compound, case, theory, remark, reaction barrier referenced to the separately adsorbed reactants [eV]
the reaction CH3CH(CH3)NC(CH3)(O)NCH(CH3)CH3* + O* → CH3CH(CH3)NC(CH3)(O)NC(CH3)CH3* + OH* on Co(0001), -, RPBE//rev-vdW-DF2, -, 1.68
reaction Mo((CH3)3CN)2(N(CH3)2)2(NH2)* + H* → Mo((CH3)3CN)2(N(CH3)2)(NH2)* + HN(CH3)2* on Mo/N-terminated β-Mo2N(001), -, rev-vdW-DF2, this method missed its lab check, 1.23
*CH2CH + *O → *CH2C + *OH on W(110), -, r2SCAN+rVV10//rev-vdW-DF2, the same calculation in rev-vdW-DF2 missed its lab check, 1.74
reaction NH* + O* → OH* + N* on Al/Sc-terminated Al3Sc(111), -, rev-vdW-DF2, this method missed its lab check, 1.67
the reaction MoF6* + B* → MoF5* + BF* on Mo(111), -, rev-vdW-DF2, "this method missed its lab check; the path may rise further; only an estimate, as no saddle converged", 0.39
reaction TiI4* + SiI3* → TiI3* + SiI4* on Si-terminated TiSi(210) (axes b < c < a), -, r2SCAN+rVV10//rev-vdW-DF2, "the same calculation in rev-vdW-DF2 missed its lab check; an adsorbate has partly split; close to its periodic image, so may depend on the cell's size; a lower path, on which other bonds change too, may exist; a much lower path may exist", 2.35
*CHCHCHCHC + *O → *CHCCHCHC + *OH on Ru(10-11), -, optB88-vdW//rev-vdW-DF2, the same calculation in rev-vdW-DF2 missed its lab check, 1.73
reaction Ir(MeCp)* + H* → Ir* + MeCpH* on Ir(111), MeCpH: 1-methylcyclopentadiene, optB88-vdW//rev-vdW-DF2, "the same calculation in rev-vdW-DF2 missed its lab check; the saddle is only one stage's, and another may be higher; a much lower path may exist; DFT didn't follow the whole path", 1.96